Simulation summary

According to r²SCAN+rVV10, bis(ethylcyclopentadienyl)ruthenium adsorbed on a full inhibitor layer of N,N-dimethylaniline (bound by PhNMe2 → C8H10N* + ½ H2; 1.9 per nm²), less one molecule per cell, on clean Ru(0001) surface (surface cell area 1.57 nm²) has a nearest-neighbor distance from the molecule's C to surface Ru of 2.76 angstrom, a precursor Ru height relative to the top of the undisturbed layer (highest heavy atom) of 1.4 angstrom and a sum of the Bader net atomic charges over the adsorbed molecule of -0.07 e.